Calculated properties

## reaction Mo(NH3)Cp2* → Mo(NH3)(Cp)* + (Cp)* on Mo/N-terminated β-Mo2N(001)
RPBE//rev-vdW-DF2 results
remark: this method puts whole depositions too far uphill; an adsorbate's ring lies on the surface, and has nearly left its metal
reaction energy at infinite separation of the adsorbed species: -0.49 eV

## bulk NiF2 [P42/mnm], etch reaction NiF2(s) + H(Me2amd)(g) → NiF(Me2amd)(g) + HF(g) (Me2amd = N,N'-dimethylacetamidinate)
ωB97M-V//r²SCAN+rVV10 results
remark: only r2SCAN+rVV10 has a lab check's verdict
energy change of the overall reaction per etched atom: 3.14 eV

## ZrSi2 [Cmcm], Os on Si's site, the lowest of the inequivalent sites
r²SCAN results
remark: not checked against measurements
dissolution energy of Os with elemental bulk Os and Si as reference states: 1.27 eV

## amorphous Ga-Zn oxide (Ga:Zn = 1:2), Zn atom (bonded to 5 O; 3.38 Å from the defect) at an O vacancy (charge 0; the missing O was bonded to 1 Ga and 2 Zn; nearest metals Ga at 1.5 Å, Zn at 1.5 Å, Zn at 2.1 Å, Ga at 3.2 Å and Zn at 3.4 Å)
HSE06 on r²SCAN geometries results
remark: such values missed their lab check; a learned potential made the glass
electric quadrupole interaction constant C_Q(⁶⁷Zn): -24.1 MHz

## clean GaN(10-10) surface, ordered monolayer of the phosphonic acid C11H23O3P (R-PO(OH)2 → RPO3H* + H*, R = undec-10-enyl, H* on a surface anion), 3.04 molecules per nm², 1 per cell
optB88-vdW on rev-vdW-DF2 geometries results
remark: not checked against measurements; protons moved, so the layer isn't quite the equation's product
reaction energy per molecule relative to the uncoated surface and gas-phase molecules (negative = favorable): -6.33 eV

## HfZrO₄ [P-1], carbon dopant on an oxygen site (CO), an ordered alloy, on the 2i site with 1 Hf + 2 Zr + 1 O neighbours at a mean 2.20 Å, with the pure elements as reservoirs
HSE results
remark: not checked against measurements
E_f(q = +3, EF = E_VBM): 0.02 eV

## planar-constrained hexagonal h-GaN with 8.33% of the cations replaced by Ca and 8.33% by Si, clamped to the wurtzite phase's (0001) plane at +2% biaxial strain, one quasi-random Ga40Ca4Si4N48 cell
DFT-LDA results
remark: not checked against measurements
relative energy with respect to the wurtzite film: 432.3 meV per formula unit

## BAs [F-43m], in uniaxial strain normal to (100), lateral lattice held
r²SCAN results
remark: on a k-mesh that may miss the band edges
calculated band-gap energy at 0% tensile elongation: 1.37 eV
calculated band-gap energy at 1.2% tensile elongation: 1.28 eV
calculated band-gap energy at 3% tensile elongation: 1.17 eV
calculated band-gap energy at 6% tensile elongation: 0.98 eV
calculated band-gap energy at 9% tensile elongation: 0.80 eV
calculated band-gap energy at 12% tensile elongation: 0.64 eV

## gaseous SbOF3, name: trifluorooxoantimony
binary-encounter-Bethe (BEB) theory on G0W0 levels//ωB97X-D3(BJ) results
remark: not checked against measurements
electron-impact ionization rate constant (Maxwellian EEDF, Te = 2 eV): 4.2e-17 m³/s
electron-impact ionization rate constant (Maxwellian EEDF, Te = 3 eV): 5.5e-16 m³/s
electron-impact ionization rate constant (Maxwellian EEDF, Te = 5 eV): 5.3e-15 m³/s
electron-impact ionization rate constant (Maxwellian EEDF, Te = 10 eV): 3.8e-14 m³/s

## diamond cubic Si, gold–tin defect pair (AuSi–SnSi), charge +1, spin 1, about C3v symmetry, nucleus: Au with 3 Si at 2.42 Å and 1 Sn at 2.70 Å, part of the defect and with the most spin
DD-PBE0 on HSE06 geometries results
remark: transition-metal guests' couplings missed their lab check; the ground state is unsure; the orbital term is left out, and may be large
isotropic HFCC of gold-197: -25.7 MHz
axial hyperfine constant b of the ¹⁹⁷Au nucleus (where A∥ = a + 2b): -9.44 MHz

## gaseous CF3Br, name: bromotrifluoromethane
binary-encounter-Bethe (BEB) theory on G0W0 levels//ωB97X-D3(BJ) results
remark: not checked against measurements
electron-impact total ionization cross section (TICS) at 12 eV: 0.0176 Å²
electron-impact total ionization cross section (TICS) at 15 eV: 0.669 Å²
electron-impact total ionization cross section (TICS) at 20 eV: 2.05 Å²
electron-impact total ionization cross section (TICS) at 30 eV: 4.68 Å²
electron-impact total ionization cross section (TICS) at 50 eV: 7.34 Å²
electron-impact total ionization cross section (TICS) at 70 eV: 8.28 Å²

## WF₆ on the Si-terminated tetragonal WSi₂(112) surface at an initial I coverage of 4.8 atoms/nm², 1.24 nm² cell
RPBE//rev-vdW-DF2 results
remark: the same calculation in rev-vdW-DF2 missed its lab check on clean surfaces
adsorbate binding energy (negative = attractive): 0.13 eV

## hexagonal La₂O₃ [P-3m1], antimony dopant on a lanthanum site (SbLa), net spin 1 μB at charge -1 and 0 μB at charge -2, in a metastable form at charge -1
DD-r²SCAN results
remark: one charge is never the lowest (negative U); such values missed their lab check
vertical luminescence energy for conduction-band electron capture, initial defect charge -1: 1.15 eV
vertical optical ionization energy, electron to the conduction band, initial charge state -2: 3.31 eV

## Si₂H₆ adsorbed on the Si-terminated NbSi₂(10-12) surface precovered with 13.7 Si atoms/nm², 1.53 nm² cell
rev-vdW-DF2 results
remark: this method missed its lab check on clean surfaces; the layer has a lower arrangement that the search missed
adsorbate binding energy (negative = attractive): -0.45 eV

## (CH₃)₂NNH₂(ads) → N(CH₃)₂(ads) + NH₂(ads) on EtCp-precovered Ir(111) (1.9 (EtCp) per nm²), 1.61 nm² cell
rev-vdW-DF2 results
length of the breaking N-N bond at the TS: 1.83 Å
imaginary frequency of the transition state (magnitude, rigid slab): 345 cm⁻¹
q_Bader(ads) at the TS: 0.04 e
ZPVE correction to the forward barrier height: -0.05 eV

## clean monoclinic HfO₂(001) slab, N atom (in C3H10NSi; bonded to H and Si, and to 2 Hf of the surface) of reacted SiMe3(NHSiMe3) (split into C3H10NSi (on Hf) and C3H9Si (on O)), coverage 0.95 per nm²
HSE06 ΔSCF on r²SCAN+rVV10 geometries results
remark: its lab check passed, but had no case like this; the surface is metastable, as it has a lower form; other products may be lower
N 1s core-level binding energy (CLBE, from the surface's pre-adsorption vacuum level, aligned to one measured peak): 402.81 eV

## (111)-oriented aluminum with 10.9 × 10¹⁴ fluorine atoms/cm² added to its bare surface, recoil ejection of F from the surface, kick along the outward normal to the F atom, which has 1 F-Al bond to the surface and is outermost, 0.83 nm² cell at 0 K
r²SCAN molecular dynamics results
remark: this method missed its lab check on differences between elements' cohesive energies; from the kinematics of one elastic head-on hit from behind, so not a sputtering threshold
min. He ion impact energy for threshold recoil: 14.9 eV
min. Ne ion impact energy for threshold recoil: 8.56 eV
min. Ar ion impact energy for threshold recoil: 9.79 eV
min. Kr ion impact energy for threshold recoil: 14.2 eV
min. Xe ion impact energy for threshold recoil: 19.4 eV
minimum electron kinetic energy needed to reach the recoil threshold: 69.3 keV

## monoclinic HfO₂(001) slab supported on non-crystalline SiO₂, O vacancy (charge 0; 0.7 Å into the monoclinic HfO2 from the interface; nearest its centre are Hf at 1.7 Å, Hf at 1.7 Å and O at 2.4 Å) in a stack
PBEsol on HSE06 geometries results
remark: atoms' shifts narrowly missed their lab check; one small model of the interface
defect-induced O 1s core-level binding energy shift (initial-state approximation, single atom at 3.3 Å from the defect centre, higher-valued of 2 groups there): -0.01 eV
defect-induced initial-state ΔEB(O 1s) for one atom at a distance of 3.5 Å from the defect center: -0.26 eV
defect-induced initial-state ΔEB(Hf 4f) for one atom at a distance of 3.7 Å from the defect center: 0.03 eV

## cubic TaN [Fm-3m], suspended 0.78 nm diameter [110]-oriented nanowire, 14 atoms per repeat, as Ta7N7
r²SCAN results
remark: not checked against measurements; magnetic here, unlike the bulk, perhaps spuriously
energy ΔE above the bulk crystalline phase (T = 0 K): 0.669 eV per atom
excess energy per unit nominal surface area at 0 K: 1.97 J/m2

## amorphous Ga-Zn-O with Ga:Zn = 1:1, Ga atom (with a share of the trapped electrons; neighbours O at 1.82 and 1.89 Å; nearest metal Ga at 2.43 Å; 1.2 Å from the defect) at an O vacancy (charge 0; the missing O was bonded to 2 Ga and 1 Zn; nearest metals Ga at 1.2 Å, Ga at 1.7 Å, Zn at 2.7 Å, Ga at 3.1 Å and Zn at 3.3 Å)
HSE06 on r²SCAN geometries results
remark: such values missed their lab check; a learned potential made the glass
⁷¹Ga C_Q: 55.8 MHz
η (EFG): 0.71

## a-In–Ga–Zn–O with cation ratio In:Ga:Zn = 5:1:3, O atom (bonded to 1 In, 1 Ga and 1 Zn; 2.66 Å from the defect) at interstitial H (charge -1; as H on metal; nearest metals Zn at 1.7 Å, In at 1.9 Å, Zn at 2.5 Å, Ga at 2.9 Å and In at 3.2 Å)
r²SCAN results
remark: not checked against measurements; a learned potential made the glass; usually not the lowest form at this charge; without the cell's charged background, about 0.2 eV higher per unit of positive charge; with the core hole its sign may differ
initial-state contribution to the O 1s binding energy shift from the average over O atoms in the defect-free film: 0.25 eV
change in the atom's initial-state O 1s binding energy on introducing the defect: -0.09 eV

## gold at the coincidence-lattice interface of ruthenium (0001) with the titanium-terminated (111) face of TiN, one solute atom per 1.01 nm², matched at 16:13 surface cells, rotated by 13.9°, TiN strained by 0.3% and 0.3%
GGA-PBEsol results
remark: not checked against measurements; an idealized interface, with no sites tried inside the TiN
segregation energy at the most stable site, relative to a substitutional site in bulk Ru (negative = favorable segregation): -0.95 eV

## 4H-SiC (P63mc) with S on 2.78% of the Si sites (1.3×10²¹ cm⁻³), periodic array of neutral dopants, site beside 4 C (hexagonal), at the undoped r2SCAN lattice, site symmetry m, no spin-orbit coupling
r²SCAN results
remark: not checked against measurements; another form is close in energy, and other methods may prefer it
Ev(doped) − Ev(undoped) for the lowest sublevel of the split edge: -0.394 eV
spectral weight carried by the lowest component of the split valence band maximum: 10 %
doping-induced shift of the second-lowest sublevel of the split valence band edge: -0.039 eV
VBM spectral weight (second split component from the bottom): 48 %
shift on doping of the third-lowest level of the split valence band edge: 0.185 eV
spectral weight of the third-lowest level of the split top of the valence band: 31 %

## wurtzite AlN [P6₃mc], zinc–zinc defect pair (ZnAl–ZnAl), charge +1, spin 3/2, about Cs symmetry, nucleus: N with 3 Al at 1.87 to 1.91 Å and 1 Zn at 1.98 Å, 3.26 Å from the atom with the most spin, mean of 2 alike
r²SCAN on HSE06 geometries results
CQ(¹⁴N): 2.21 MHz
Voronoi spin population of the atom: 0.238 electrons

## B4 ZnO, silver–vacancy defect pair (AgZn–VO), charge 0, spin 1/2, about Cs symmetry, nucleus: Zn with 3 O at 1.94 to 1.95 Å, 2.77 Å from the atom with the most spin, mean of 2 alike
PBEsol on HSE06 geometries results
remark: this charge is never the stable one
⁶⁷Zn electric quadrupole coupling e²qQ/h: 34.1 MHz
Voronoi spin population of the atom: 0.106 electrons

## intermediate of the gas-phase reaction Hf(MeCp)2(CH3)2 + HOSiH2OSiH2OH → Hf(OSiH2OSiH2OH)(MeCp)2(CH3) + CH4, singlet, whose only reacting bonds are the old H-O and the new H-C; path: direct proton transfer from the second OH; second reactant: a molecular model of a pair of neighbouring silanols; surface modeled: silica
ωB97M-V//ωB97X-D3(BJ) results
remark: not checked against measurements
H_rel (298 K, separated reactants as zero): -209.3 kJ/mol

## adsorbate-free Si₀.₅Ge₀.₅(100) with p(2×2) dimer buckling, one impact of a neutral 35 eV Ar atom, incident along the normal, aimed at a point 0.1 Å from the highest Si atom, on a line that passes 0.10 Å from Si 0.9 Å below the top and 1.97 Å from Ge 3.1 Å below the top, slab at 0 K
r²SCAN molecular dynamics results
remark: the slab is thin for this impact; one trajectory, not a mean
final Ek(remaining atoms) at t = 321 fs: 5.36 eV
change in potential energy ΔU at the end of the trajectory, t = 321 fs: 19.45 eV
accumulated damping loss E_damp to the surrounding solid at the last time step (t = 321 fs): 8.29 eV

## a 4-layer stack of GaSe in AbbA BccB AbbA BaaB stacking, sites lettered from the bottom, anions in capitals
rev-vdW-DF2 results
remark: not checked against measurements
valence-band maximum (VBM) vs. vacuum above the slab: -5.424 eV
vacuum-aligned CBM (top-side vacuum reference): -4.397 eV

## reaction Cu(hfac)(vtms)(g) + [AlI3]2(g) + 2 H2(g) → CuAl(s) + Al(hfac)I2(g) + vtms(g) + 4 HI(g), hfac: hexafluoroacetylacetonate, vtms: vinyltrimethylsilane, SiC5H12
r²SCAN+rVV10//rev-vdW-DF2 results
remark: this method missed its lab check, putting depositions too far uphill
electronic energy change of the reaction, ΔE: 2.46 eV
ΔG at 200 °C with each gas at 1 bar: 0.81 eV
ΔG at 300 °C with each gas at 1 bar: 0.51 eV
ΔG at 400 °C with each gas at 1 bar: 0.21 eV

## alpha-Al2O3 [R-3c], F on O's site next to Mg on Al's site, charge -1, spin 1/2, about C1 symmetry, nucleus: Al with 5 O at 1.83 to 2.00 Å, 2.69 Å from the atom with the most spin
PBEsol on HSE06 geometries results
remark: this charge is never the stable one
e²qQ/h of ²⁷Al: -4.06 MHz
Voronoi spin population of the atom: 0.085 electrons

## rutile SnO₂, manganese dopant on a tin site (MnSn), charge 0, spin 3/2, about D2h symmetry, nucleus: O with 3 Sn at 2.06 to 2.08 Å, 4.62 Å from the atom with the most spin, mean of 2 alike
HSE results
smallest-magnitude principal value of the ¹⁷O hyperfine tensor: 0.05 MHz
¹⁷O principal hyperfine coupling constant (middle by magnitude): -0.05 MHz
oxygen-17 hyperfine interaction tensor eigenvalue farthest from zero: 0.81 MHz
core spin-polarisation contribution to A_iso(¹⁷O): -0.25 MHz

## amorphous GeSe, reaction Ge-Se + CH3OH → Ge-OCH3 + H-Se of one molecule with one Ge-Se bond, at one 2.42 Å bond picked as typical, with the attacked Ge bonded to 3 Se and 1 Ge, and the leaving Se to 2 Ge at an angle of 93° to the bond, with the molecule beside it, before it reacts
r²SCAN+rVV10 results
remark: a learned potential made the glass
QTAIM charge of the attacked Ge center: 0.65 e
Bader charge on the leaving Se atom: -0.57 e
AIM charge on the oxygen atom from the reactant molecule: -1.22 e
AIM charge on the hydrogen atom being transferred: 0.61 e